Ba2Nb6O21Te2 in C2/m, electron carriers; r²SCAN + SOC; thermopower at 900 K for a doping level of 1e+18 cm⁻³ -771 uV/K; thermopower at 900 K for a doping level of 1e+19 cm⁻³ -573 uV/K; thermopower at 900 K for a doping level of 1e+20 cm⁻³ -375 uV/K; thermopower at 900 K for a doping level of 1e+21 cm⁻³ -177 uV/K
Ca2AsI in R-3m, electron carriers; HSE06 + SOC; thermopower at 900 K for a doping level of 1e+18 cm⁻³ -641 uV/K; thermopower at 900 K for a doping level of 1e+19 cm⁻³ -444 uV/K; thermopower at 900 K for a doping level of 1e+20 cm⁻³ -250 uV/K; thermopower at 900 K for a doping level of 1e+21 cm⁻³ -93 uV/K